DFT results

| compound | symmetry | system | theory | remark | result |
|---|---|---|---|---|---|
| Si | - | Ir substitutional, neutral charge state with 1 unpaired electron | PBEsol (partly with r2SCAN force constants) + T-matrix and Boltzmann transport | the same calculation in r2SCAN missed its lab check; leaves out scattering by the defect's spin or reorientation; rough, as it's largely extrapolated to long waves; rough, as its electronic state depends on the k-points | lattice thermal conductivity at 300 K (1e21 defects/cm³) 11.8 W/(m K) |
| gaseous [NbCl5]2 | - | name: niobium pentachloride dimer | binary-encounter-Bethe (BEB) theory on Hartree-Fock orbitals with an ωB97M-V threshold | not checked against measurements; Hartree-Fock's electronic state may differ from DFT's | total electron-impact ionization cross section at 100 eV 35.0 Å²; total electron-impact ionization cross section at 200 eV 27.5 Å²; total electron-impact ionization cross section at 500 eV 16.0 Å²; total electron-impact ionization cross section at 1000 eV 9.64 Å² |
| gaseous Mo(OH)2F4 | - | - | ωB97X-D3(BJ) | - | dipole moment 2.23 D |
| F atom elimination from TeOF4 upon gas-phase electron capture to leave the TeOF3⁻ anion | - | - | ωB97M-V//ωB97X-D3(BJ) | not checked against measurements | thermochemical threshold energy at 0 K -1.62 eV |
| near-interface N dangling bond back-bonded to two Al and one Ga for SiO2 on polar Al0.25Ga0.75N faces | - | 0.8 Å into the Al0.25Ga0.75N from interface 2, the N face, (000-1), of Al0.25Ga0.75N against SiO2, total charge 0, reaction: N• + H2 → N-H + H | RPBE + transition-state theory with a kT/h prefactor | one path at one site in one model; not checked against measurements | log10 of the zero-point-corrected reverse rate per second (at 125 °C) 8.4; log10 of the zero-point-corrected reverse rate per second (at 400 °C) 10.5 |
| anatase TiO2 | I41/amd | Fe on Ti's site, charge -1, spin 5/2, about D2d symmetry, nucleus: Ti with 6 O at 1.87 to 1.99 Å, 3.75 Å from the atom with the most spin, mean of 4 alike | PBEsol on HSE06 geometries | hardly checked against measurements for such a metal | isotropic ⁴⁷Ti hyperfine coupling a -0.59 MHz; axial ⁴⁷Ti hyperfine coupling b (A∥ = a + 2b) -0.25 MHz |
| CH3COOH on the clean Ti(0001) surface | - | intact molecule, surface coverage 0.84 nm^-2 | r2SCAN+rVV10 | the slab's magnetism is unchecked; the slab's magnetism is probably much exaggerated; at best metastable, as a reacted form is lower in r2SCAN+rVV10; some Bader basins are ill defined | net Bader charge on the adsorbate -1.34 e |
| clean ruthenium (0001) surface | - | reaction Hf(NEtMe)4 → Hf(NEtMe)3* + NEtMe* (Hf(NEtMe)4 = tetrakis(ethylmethylamido)hafnium) at a full inhibitor layer of bis(dimethylamino)dimethylsilane (bound by SiMe2(NMe2)2 → SiC6H17N2* + ½ H2; 1.9 per nm²), 1.57 nm² surface unit cell | r2SCAN+rVV10 | an unconfirmed saddle; the inhibitors move aside, over an unknown barrier | reacting Hf-N distance at the transition state 3.21 Å; reacting N-Ru distance at the transition state 2.32 Å |